First-principles data

Formula	Case	Theory	Remark	Hf 4f7/2 BE (vs. E_vac of the adsorbate-free surface, one-point calibration to experiment) [eV]
OH-terminated amorphous HfO2 (6.7 OH nm⁻²)	surface Hf atom (bonded to 7 O; 2.6 Å below the adsorbate-free surface's top heavy atom) beside intact adsorbed HfCp(NMe2)3, adsorbed at a surface density of 0.84 × 10¹⁴ per cm²	r2SCAN ΔSCF on r2SCAN+rVV10 geometries	its lab check passed, but had no case like this; one small patch, and a learned potential made the glass; its calibration, in a metal, may not carry over; at best metastable, as a reacted form is lower; a bond of the surface opens; less sure for a transition metal in a compound	21.07
α-cristobalite SiO2(101) with 4.9 single silanols per nm²	Hf atom (in C2H8AlHfO3; bonded to 3 O, and to 2 O of the surface) of the adsorbed product of the step Hf-O-H* + AlMe3 → Hf-O-AlMe2* + CH4 (earlier: HfCl4 binds at O-H and loses Cl as HCl, then H2O replaces the grafted group's Cl with OH, releasing HCl (three times)), coverage 0.61 per nm²	r2SCAN ΔSCF on r2SCAN+rVV10 geometries	its lab check passed, but had no case like this; its calibration, in a metal, may not carry over; the product may have lower forms; less sure for a transition metal in a compound	22.92